CdTe in P42/mnm by PBEsol (remark: doubtful: two programs disagree under PBEsol) -> ε∞ (isotropic average) 8.179, directionally averaged long-wavelength refractive index 2.860; vs experiment: CdTe (F-43m): electronic permittivity 7.05 (300 K), refractive index 2.6 (approximate)
CdMgSe2 in P4/mmm by PBEsol -> density of states N(E) averaged over approximately EF ± 0.2 eV 0.160 states/eV per atom, mean Fermi velocity ⟨vF⟩ 3.373 10⁵ m/s